DFT results

Crystal & Symmetry & System & expt. & Theory & Calculated electronic band gap [eV] \\
\hline
ordered Hf$_{0.5}$Ti$_{0.5}$N(100) slab & P4/nmm & t$_{film}$ = 4.7 Å & - & PBEsol & 0.00 \\
karrooite (Ti$_{2}$MgO$_{5}$) & - & (001) slab, t$_{film}$ = 10.1 Å & bulk Ti2MgO5 (pseudobrookite, Cmcm): band gap = 3.4 eV & PBE & 2.22 \\